Simulation summary

Within rev-vdW-DF2, a single Ge_Ru defect on a site 0.8 Å under the stepped (10-15) surface of Ru (remark: this method missed its lab check on pure metals) is found to have a substitution energy (Ge taken from solid Ge, Ru returned to solid Ru) of -1.30 eV and a segregation energy (from the like site 3.9 Å deep, negative if this site is favored) of -1.54 eV.
Within BEEF-vdW on rescaled rev-vdW-DF2 geometries, Ir in place of one Mo atom 5.0 Å below the Si-terminated tetragonal MoSi2(112) surface (remark: the same calculation in rev-vdW-DF2 missed its lab check on pure metals) is found to have a substitution energy (Ir taken from solid Ir, Mo returned to solid Mo) of 0.46 eV.
Within rev-vdW-DF2, F in place of one Si atom in the top plane of the Ni/Si-terminated NiSi(111) surface (axes b < a < c, F relaxes off the site) (remark: this method missed its lab check on pure metals; metastable, as the impurity lies lower away from the site) is found to have a substitution energy (F taken from gaseous HF minus ½ H2, Si returned to solid Si) of 0.13 eV and a segregation energy (from the like site 4.9 Å deep, negative if this site is favored) of -2.58 eV.
Within BEEF-vdW on rescaled rev-vdW-DF2 geometries, As substituting for one Ir atom at a depth of 2.2 Å in Ir(111) (remark: the same calculation in rev-vdW-DF2 missed its lab check on pure metals) is found to have a substitution energy (As taken from gaseous AsH3 minus 3/2 H2, Ir returned to solid Ir) of 0.45 eV and a segregation energy (from the like site 4.4 Å deep, negative if this site is favored) of -0.33 eV.